With HISS, we obtain for the (001) facet of Sc3Ga2N5 [Immm, no. 71] (7.7 Å film) a conduction band minimum below the vacuum level of 2.03 eV.

With hybrid DFT (HSE06), we obtain for the (100) facet of CdHg2S3 [Imm2, no. 44] (8.3 Å film) a conduction band minimum below the vacuum level of 4.43 eV.

Calculations on a sheet of Pt2SSe3 [P21/m] (1 layer) with rMS-RPBEl yield a conduction band minimum below the vacuum level of 4.10 eV.

Calculations on the (001) facet of MgNb2S4 [Pnnm, no. 58] (8.4 Å film) with r²SCAN+rVV10 yield a conduction band minimum below the vacuum level of 4.23 eV.